First-principles data

## bare (001) face of TiSi2 in the C54 structure (Strukturbericht notation), reaction Hf(NMe2)4 → C8H23HfN4* + H* (by C-H scission; Hf(NMe2)4 = tetrakis(dimethylamido)hafnium), 1.57 nm² cell
rev-vdW-DF2//r2SCAN+rVV10 results
remark: not checked against measurements; the slab has a lower form
ΔE_rxn (separated reactants → adsorbed products): -2.43 eV

## two-atom system of uncharged Be and In in free space, lowest electronic state found, relative to the separate atoms
scalar-relativistic Hartree-Fock results
remark: not checked against measurements
pair potential V(r) at r = 1.5 Å: 6.946 eV
pair potential V(r) at r = 1.6 Å: 4.855 eV
pair potential V(r) at r = 1.8 Å: 2.327 eV
pair potential V(r) at r = 2 Å: 1.089 eV
pair potential V(r) at r = 2.2 Å: 0.300 eV
pair potential V(r) at r = 2.4 Å: -0.011 eV

## formation of neutral [FeCl2(OH)(H2O)2] plus H2O and H⁺ from the [FeCl2(H2O)4]⁺ cation in water
PBE0-D3(BJ)/SMD//B3LYP-D4 with no outer waters and a literature proton hydration energy results
remark: the same calculation in ωB97M-V/SMD missed its lab check; the method's mean absolute error on like measurements is 4.1 log units
−log₁₀ K_a (T = 25 °C): 0.7

## the first transition state in the aqueous cleavage of the Si-O bond of SiF3-OSiH3 (a cluster model of SiO2) by HF with HCl, 3 further explicit waters, etchant at 1 mol/L, its parts already together, associative path; at this point: Si-F forms and H transfer
B3LYP-D4/C-PCM results
Si–O_LG distance (LG: leaving group): 1.596 Å
unsigned wavenumber of the imaginary mode: 147 1/cm
bond-forming Si–F distance: 2.274 Å
angle between the forming bond and the leaving-group bond: 82 deg

## Ti (P63/mmc, no. 194), F_i, under 1 bar each of HF and H2, if no compound forms
PBEsol on rescaled r2SCAN geometries results
remark: not checked against measurements; beyond the dilute limit, so only a formal value
log₁₀ solubility of F (F/host atomic ratio) at 100 °C: 6.1
log₁₀ solubility of F (F/host atomic ratio) at 400 °C: 1.3
log₁₀ solubility of F (F/host atomic ratio) at 800 °C: -0.8

## gas-phase reaction [InCl2(NMe2)]2 → 2 InCl2(NMe2)
PBE0-D3(BJ) results
remark: not checked against measurements
ΔH_298K of dissociation: 242.0 kJ mol⁻¹
ΔS_rxn at 298 K and 1 bar: 224 J/(mol K)

## the gas-phase reaction Ti(OtBu)4 + H2S → Ti(OtBu)3(SH) + tBuOH
r2SCAN-D4//PBE0-D3(BJ) results
remark: not checked against measurements
reaction enthalpy change, ΔH_rxn (298 K): 34.0 kJ mol⁻¹

## (Lu, Nb)-codoped t-HfO2 (P42/nmc) with dopants on 12.5% and 12.5% of cation sites, respectively, stress-free, one quasi-random Hf24Lu4Nb4O64 cell
DFT-r2SCAN results
remark: not checked against measurements
shortest edge length of the pseudo-cubic unit cell: 5.079 Å
length of the middle pseudocubic axis: 5.094 Å
maximum pseudocubic lattice parameter: 5.194 Å

## amorphous In-Ga-Zn oxide (In:Ga:Zn = 1:3:2), O atom (bonded to 2 In and 1 Ga; 2.96 Å from the defect) at interstitial H (charge -1; as a hydroxyl; nearest metals Ga at 2.4 Å, Ga at 2.5 Å, Ga at 2.5 Å, Ga at 2.7 Å and In at 3.3 Å)
DFT-r2SCAN results
remark: such values missed their lab check; a learned potential made the glass; it may ionize in a larger cell; metals trap two of the electrons, and in HSE06 such forms are almost never as stable as charge +1
¹⁷O quadrupole coupling constant (C_Q): 4.94 MHz
quadrupole asymmetry parameter η: 0.56

## O-substituted Ru(10-10) (one host atom replaced in the top layer), O relaxes off the site
rev-vdW-DF2 results
remark: this method missed its lab check on pure metals; metastable, as the impurity lies lower away from the site
energy to replace one ruthenium atom with oxygen, using gaseous H2O minus H2 as the source and solid ruthenium as the sink: 0.71 eV
solute segregation energy (zero at the corresponding site 4.6 Å deep, negative where this site is more stable): -3.00 eV

## bare RuAl(110), surface Ru atom (bonded to 6 Al and 4 Ru, and to 2 O and Ru of the adsorbate; 0.1 Å above the adsorbate-free surface's top heavy atom; one of 2 alike) beside intact adsorbed RuO4, coverage 1.00 per nm²
RPBE ΔSCF on r2SCAN+rVV10 geometries results
remark: its lab check passed, but had no case like this; partly dissociated, with a bond stretched by over 18%; its calibration, in a metal, may not carry over; at best metastable, as a reacted form is lower
Ru 3d5/2 core-electron binding energy (CEBE) from E_F on a scale anchored to one measured line: 279.46 eV

## H–O bond cleavage in adsorbed OH, leaving H* and O*, on TaSi2(10-12) with Si termination
RPBE//rev-vdW-DF2 results
barrier height from the adsorbed reactant to the transition state: 0.85 eV